r²SCAN predicts that LaMgZn11 in No. 12 has a permittivity at 633 nm (ε1) of -19 and a permittivity at 633 nm (ε2) of 40.

r²SCAN predicts that SrPd3S4 in No. 223 has a permittivity at 633 nm (ε1) of 3.7 and a permittivity at 633 nm (ε2) of 14.

r²SCAN predicts that LaTa2Ru3 in No. 123 has a permittivity at 633 nm (ε1) of 8.2 and a permittivity at 633 nm (ε2) of 30.

r²SCAN gives Hf6Ni16Ge7 in No. 225 a permittivity at 633 nm (ε1) of -1.8 and a permittivity at 633 nm (ε2) of 25.

r²SCAN gives Ru2AuZn9 in No. 123 a permittivity at 633 nm (ε1) of -7.8 and a permittivity at 633 nm (ε2) of 19.

r²SCAN gives SrAuIn4 in No. 63 a permittivity at 633 nm (ε1) of -16 and a permittivity at 633 nm (ε2) of 22.

r²SCAN gives Ni2TiIn in No. 123 a permittivity at 633 nm (ε1) of 8.1 and a permittivity at 633 nm (ε2) of 19.

r²SCAN predicts that NiRh5Ga4 in No. 123 has a permittivity at 633 nm (ε1) of 1.3 and a permittivity at 633 nm (ε2) of 24.

r²SCAN gives NiGaSb in No. 216 a permittivity at 633 nm (ε1) of 18 and a permittivity at 633 nm (ε2) of 30.

r²SCAN gives Ag in R-3m a permittivity at 633 nm (ε1) of -18 and a permittivity at 633 nm (ε2) of 2.5.

r²SCAN predicts that PtAu5 in No. 12 has a permittivity at 633 nm (ε1) of -9.0 and a permittivity at 633 nm (ε2) of 13.

r²SCAN gives Pd8InBi2 in No. 71 a permittivity at 633 nm (ε1) of -8.7 and a permittivity at 633 nm (ε2) of 19.

r²SCAN predicts that NiRh2Zn8 in No. 71 has a permittivity at 633 nm (ε1) of -5.8 and a permittivity at 633 nm (ε2) of 20.

r²SCAN gives ZrPd4Zn5 in P4/mmm a permittivity at 633 nm (ε1) of -8.3 and a permittivity at 633 nm (ε2) of 10.

r²SCAN predicts that PtAg2Au in No. 12 has a permittivity at 633 nm (ε1) of -7.5 and a permittivity at 633 nm (ε2) of 14.

r²SCAN gives Sr2NiAgSn4 in No. 38 a permittivity at 633 nm (ε1) of 3.3 and a permittivity at 633 nm (ε2) of 13.

r²SCAN gives MnFeIr6 in No. 123 a permittivity at 633 nm (ε1) of -15 and a permittivity at 633 nm (ε2) of 39.

r²SCAN gives SrZn3Sn2 in No. 12 a permittivity at 633 nm (ε1) of 4.2 and a permittivity at 633 nm (ε2) of 32.

r²SCAN predicts that La3Rh9GeB2 in P-3m1 has a permittivity at 633 nm (ε1) of 4.0 and a permittivity at 633 nm (ε2) of 26.

r²SCAN gives La2Ni3PtSn4 in P-4m2 a permittivity at 633 nm (ε1) of -2.7 and a permittivity at 633 nm (ε2) of 15.

r²SCAN gives Pt9Sn2Bi in No. 123 a permittivity at 633 nm (ε1) of 16 and a permittivity at 633 nm (ε2) of 45.

r²SCAN gives LaHfPd2 in No. 166 a permittivity at 633 nm (ε1) of -4.4 and a permittivity at 633 nm (ε2) of 18.

r²SCAN gives Ir4ZnAl3 in R-3m a permittivity at 633 nm (ε1) of 1.4 and a permittivity at 633 nm (ε2) of 15.

r²SCAN gives CaRhCu in No. 74 a permittivity at 633 nm (ε1) of -3.5 and a permittivity at 633 nm (ε2) of 19.